* free-standing (001) slab of tetragonal (P42/nmc) HfO$_{2}$ with 8 cation layers, each surface loses 2 O per 25 Å² cell and gains 2 F per O lost, hkl referred to a 3.6 × 3.6 × 5.2 Å cell: r2SCAN+rVV10 (remark: not checked against measurements; the film left that phase as it relaxed, and what it became depends on the search) mean QTAIM charge of the cations in cation plane 1 from the surface (top and bottom averaged) 2.78 e, mean QTAIM charge of the cations in cation plane 2 from the surface (top and bottom averaged) 2.66 e, mean QTAIM charge of the cations in cation plane 3 from the surface (top and bottom averaged) 2.68 e, mean QTAIM charge of the cations in cation plane 4 from the surface (top and bottom averaged) 2.67 e
* Pca2_1 Hf$_{0.5}$Zr$_{0.5}$O$_{2}$ (010) slab in vacuum (6 cation layers), polar axis c, Hf and Zr in alternate planes, in-plane lattice relaxed, with areas as cut, bare: r2SCAN+rVV10 (remark: not checked against measurements) mean QTAIM charge of the cations in cation plane 1 from the surface (top and bottom averaged) 2.58 e, mean QTAIM charge of the cations in cation plane 2 from the surface (top and bottom averaged) 2.66 e, mean QTAIM charge of the cations in cation plane 3 from the surface (top and bottom averaged) 2.67 e